{"compound": "OH-terminated amorphous InGaZnO4 (6.9 OH/nm²)", "system": "reaction O-H* + AlMe3 → O-AlMe2* + CH4 (first ligand exchange), 1.16 nm² cell", "method": "RPBE//r2SCAN+rVV10", "remark": "r2SCAN+rVV10 missed its lab check on barriers; one patch of a glass that a learned potential made", "activation barrier (from the adsorbed state) [eV]": 0.49, "transition-state energy (relative to the separated reactants) [eV]": -0.26, "reverse barrier (from the adsorbed products) [eV]": 1.91}
{"compound": "a-SiO2 with a surface OH coverage of 4.1 per nm²", "system": "reaction OH* + FC6H4NH2 → C6H5FN* + H2O, 1.45 nm² cell", "method": "r2SCAN+rVV10", "remark": "one patch of a glass that a learned potential made; the slab has a lower form", "H-O distance at the transition state (a bond that the reaction forms) [Å]": 1.25, "Si-N distance at the transition state (a bond that the reaction forms) [Å]": 1.82, "N-H distance at the transition state (a bond that the reaction breaks) [Å]": 1.27, "Si-O distance at the transition state (a bond that the reaction breaks) [Å]": 2.12, "lower bound on the transition state's imaginary frequency [cm-1]": 1104, "zero-point correction to the transition-state energy (relative to the separated reactants) [eV]": -0.05}
{"compound": "a-InGaZnO (In:Ga:Zn = 1:1:2)", "system": "H atom (neighbours In at 1.79 Å (which has 3 O), Zn at 1.91 Å (3 O); nearest O at 2.91 and 2.93 Å) at an O vacancy holding two H (charge 0; as two H on metals; the missing O was bonded to 1 In, 1 Ga and 2 Zn; nearest metals In at 1.9 Å, Zn at 2.4 Å, Zn at 2.4 Å, Ga at 2.7 Å and Zn at 3.4 Å)", "method": "LAK on r2SCAN geometries", "remark": "such values missed their lab check, which had only other elements; a learned potential made the glass; includes a lasting rearrangement of the glass", "quadrupole coupling C_Q of ²H [MHz]": 0.053, "field-gradient asymmetry η": 0.41}
{"compound": "cyclo[CCCHCHCHCHCHCH]* isomerization to CHCHCHCHCCCHCH* over Si-terminated IrSi(011) (indexed with b < a < c)", "method": "r2SCAN+rVV10//rev-vdW-DF2", "remark": "not checked against measurements", "reaction energy (each species adsorbed separately) [eV]": -0.60}
{"compound": "gas-phase dissociative electron attachment e⁻ + iPr-fmd → (CH3)2CHNCH⁻ + NiPr", "system": "parent molecule: the neutral radical of the N,N'-diisopropylformamidinato ligand", "method": "ωB97M-V//ωB97X-D3(BJ)", "remark": "not checked against measurements", "thermochemical threshold energy at 0 K [eV]": 2.99}
{"compound": "Σ3 (110)/(114) [1-10] asymmetric tilt GB in bcc Mo", "method": "r²SCAN", "radius of the largest interstitial hole, to the nearest nucleus [Å]": 2.13}
{"compound": "carbon", "space_group": "P63/mmc, hexagonal", "system": "graphitic structure, in tension along [10-10], other stresses relaxed", "method": "r2SCAN+rVV10", "true tensile stress (at 15% tensile strain) [GPa]": 102.8, "true tensile stress (at 17.5% tensile strain) [GPa]": 105.8, "true tensile stress (at 20% tensile strain) [GPa]": 106.9, "true tensile stress (at 22.5% tensile strain) [GPa]": 105.4, "true tensile stress (at 25% tensile strain) [GPa]": 97.9}
{"compound": "third transition state in the aqueous cleavage of the Si-O bond of SiF3-OSiH3 (a cluster model of SiO2) by HF with H3PO4", "system": "3 further explicit waters, etchant at 1 mol/L, its parts already together, associative path; at this point: 2 H transfers", "method": "B3LYP-D4/C-PCM", "Si-O distance (bond to the leaving group) [Å]": 1.791, "magnitude of the imaginary frequency [cm-1]": 584}